DFT results

near-interface Si dangling bond with three Si back-bonds at Al2O3/Si(001), 0.9 Å into the Si from interface 1, the upper (001) face of Si against Al2O3; DFT (r2SCAN) (remark: one site in one model; shallow levels aren't counted); thermodynamically stable charge state with the Fermi level at the Si valence band maximum 0.00 e; stable charge state with the Fermi level at the conduction band minimum of Si -1 e
a Si dangling bond (backed by two Si and one O) near the interface of HfSiO4 on Si(001), 0.6 Å into the Si from interface 2, the lower (001) face of Si against HfSiO4; TASK (remark: one site in one model; shallow levels aren't counted); thermodynamically stable charge state with the Fermi level at the Si valence band maximum 1 e; stable charge state with the Fermi level at the conduction band minimum of Si 0.00 e
Si4O5N2 layer on Si(001), Si dangling bond (backed by three Si, a model of the Pb1 centre) near the interface, 1.1 Å into the Si from interface 2; TASK (remark: one site in one model; shallow levels aren't counted); thermodynamically stable charge state with the Fermi level at the Si valence band maximum 0.00 e; stable charge state with the Fermi level at the conduction band minimum of Si -1 e
near-interface H interstitial in SiO2/Si(110), 0.0 Å into the Si from interface 2, bonded to 1 O at charge +1, bonded to 1 Si at charge -1; HISS (remark: one site in one model; shallow levels aren't counted; its depth differs with its charge); thermodynamically stable charge state with the Fermi level at the Si valence band maximum 1 e; stable charge state with the Fermi level at the conduction band minimum of Si -1 e
near-interface H interstitial in Si2N2O/Si(001), 4.3 Å into the amorphous Si2N2O from interface 2, bonded to 1 N at charge +1, bonded to 2 Si at charge -1; TASK (remark: one site in one model; shallow levels aren't counted; its depth differs with its charge); thermodynamically stable charge state with the Fermi level at the Si valence band maximum 1 e; stable charge state with the Fermi level at the conduction band minimum of Si -1 e
an N vacancy near the interface of Si3N4 on Si(001), 2.3 Å into the amorphous Si3N4 from interface 2, at a site bonded to 3 Si; hybrid DFT (HSE06) (remark: one site in one model; shallow levels aren't counted; includes a wider rearrangement of the stack; probably a metastable form); thermodynamically stable charge state with the Fermi level at the Si valence band maximum 1 e; stable charge state with the Fermi level at the conduction band minimum of Si -1 e
dangling bond on a silicon atom with two Si and one O nearest neighbors, in the vicinity of the HfO2/Si(001) interface, 0.5 Å into the Si from interface 1, the upper (001) face of Si against HfO2; HISS (remark: one site in one model; shallow levels aren't counted); thermodynamically stable charge state with the Fermi level at the Si valence band maximum 1 e; stable charge state with the Fermi level at the conduction band minimum of Si -1 e
O vacancy near an interface of the Hf0.5Zr0.5O2/SiO2/Si(001) stack, 4.7 Å into the amorphous Hf0.5Zr0.5O2 from interface 3, the second interface of SiO2 with Hf0.5Zr0.5O2, at a site bonded to 2 Hf + 1 Zr; DFT (r2SCAN) (remark: one site in one model; shallow levels aren't counted; includes a wider rearrangement of the stack; a lower structure may be missing); thermodynamically stable charge state with the Fermi level at the Si valence band maximum 2 e; stable charge state with the Fermi level at the conduction band minimum of Si 0.00 e